Formula & Symmetry & Case & Theory & Remark & Result \\
\hline
amorphous 4:1:1 indium-gallium-zinc oxide & - & In atom (bonded to 5 O; 3.16 Å from the defect) at interstitial H (charge -1; as a hydroxyl; nearest metals Ga at 2.5 Å, Zn at 2.7 Å, In at 2.7 Å, Zn at 3.1 Å and In at 3.2 Å) & DFT-r2SCAN & such values missed their lab check, which had only other elements; a learned potential made the glass; it may ionize in a larger cell; metals trap two of the electrons, and in HSE06 such forms are almost never as stable as charge +1 & indium-115 quadrupolar coupling C_Q 85 MHz; quadrupolar asymmetry parameter η_Q 0.89 \\
the reaction Mo(cyclo[CCHCHCHCHCH])(C6H6)* → Mo(C6H6)* + cyclo[CCHCHCHCHCH]* on Mo(321) & - & - & rev-vdW-DF2 & the barrier may be too low, as DFT didn't follow the whole path; the barrier may be far too high, as the path may not begin at the reactant's lowest pose & Mo-C separation at the saddle point for the dissociating bond 3.04 Å; ν_imag of the transition state (magnitude, slab frozen) 91 cm⁻¹; Bader charge on the adsorbate in the transition state (net) -1.33 e; change in forward activation energy on including zero-point energy 0.03 eV \\
hexagonal Zr & P63/mmc, hexagonal & (10-11) coherent twin boundary & LDA on r²SCAN geometries & not checked against measurements & planar fault energy 92.8 mJ/m² \\
gas-phase dissociation Si(NMe2)3(NEtMe)⁺ → Si(NMe2)3 + NEtMe⁺ (rearranged) & - & - & ωB97M-V//ωB97X-D3(BJ) & not checked against measurements & dissociation energy at 0 K 2.25 eV \\
V_O in a-In-Ga-Zn-O (In:Ga:Zn = 1:3:2) & - & mean across sites & DD-PBE0 & a learned potential made the glass; not checked against measurements & E_c − ε(2+/0) 0.76 eV; thermodynamic transition level ε(+2/0) measured downwards from the CBM, after any downhill hop in each charge state 0.61 eV; ε(+2/0) below the CBM, with both charge states at the same site 0.86 eV \\
SF6/O-terminated TiN(111), O filling the next N layer, one in three O bearing H & - & adsorbed without dissociation, 1.08/nm² & rev-vdW-DF2 & not checked against measurements; an idealized termination; at best metastable, as a reacted form is lower in r2SCAN+rVV10 & adsorption energy E_ads (negative = exothermic) -0.22 eV \\
amorphous InGaZnO4 of low density (4.75 g/cm³) & - & Zn atom (bonded to 4 O at 1.85 to 2.05 Å), defect-free, quenched sample 6 & DFT-r2SCAN & such values missed their lab check; a learned potential made the glass; the sign means little, as η is near 1 & ⁶⁷Zn NMR quadrupolar coupling parameter C_Q -32.2 MHz; quadrupolar asymmetry parameter η_Q 0.90 \\
Ti(C6H6)2 adsorbed on Al-terminated γ-TiAl(110) & - & - & rev-vdW-DF2 & this method missed its lab check on binding energies & adsorption free energy in the harmonic approximation at 200 °C and 10 Pa 0.55 eV; adsorption free energy in the harmonic approximation at 300 °C and 10 Pa 0.80 eV; adsorption free energy in the harmonic approximation at 400 °C and 10 Pa 1.05 eV \\
cubic BAs & F-43m, cubic & tensile axis ∥ [100], all other σ_ij = 0 & DFT-r2SCAN & - & energy relative to the unstrained structure at 30% tensile strain 818.3 meV atom⁻¹; energy relative to the unstrained structure at 32.5% tensile strain 928.4 meV atom⁻¹; energy relative to the unstrained structure at 35% tensile strain 1038.0 meV atom⁻¹; energy relative to the unstrained structure at 37.5% tensile strain 1145.5 meV atom⁻¹ \\
amorphous HfO2 with 6.7 OH per nm² & - & Cl atom (bonded to Si, and to Hf of the surface) of intact adsorbed SiCl4, coverage 0.84 per nm² & PBEsol ΔSCF on r²SCAN+rVV10 geometries & not checked against measurements; one small patch, and a learned potential made the glass; at best metastable, as a reacted form is lower & Cl 2p3/2 core-level shift with respect to Si-bound Cl in gaseous SiCl4 -3.58 eV \\
reaction CH3CH2CH2(a) → CH3CHCH2(a) + H(a) on RhSi(011) in the MnP structure with Si termination (axes b < a < c) & - & - & harmonic transition-state theory on r²SCAN+rVV10//rev-vdW-DF2 & the same calculation in rev-vdW-DF2 missed its lab check on barriers & log10 of the forward rate coefficient in s⁻¹ at 200 °C 0.9; log10 of the forward rate coefficient in s⁻¹ at 300 °C 3.1; log10 of the forward rate coefficient in s⁻¹ at 400 °C 4.7; log10(k_rev/s⁻¹) at 300 °C, per site at unit coverages 8.5 \\
CO on θ = 0.25 ML O (fcc hollows, 2×2) on Ir(111) & - & adsorbed without dissociation, 0.98/nm² & r²SCAN+rVV10 & - & Bader charge on the adsorbate (net, positive for electron loss) -0.08 e; adsorbate-induced work-function shift, Δφ 0.09 eV \\